First-principles data

WGe2 (tungsten germanide) (I4/mmm, no. 139), -2% biaxial strain in the (001) plane; WC+SOC; mean density of states in a window of roughly ±0.2 eV centred on E_F 0.304 states/eV per atom; mean magnitude of the group velocity on the Fermi surface 4.754 10⁵ m/s
Ti3Cr2 (R-3m), on the lattice of Ti3Mo2; HISS; mean density of states in a window of roughly ±0.2 eV centred on E_F 0.299 states/eV per atom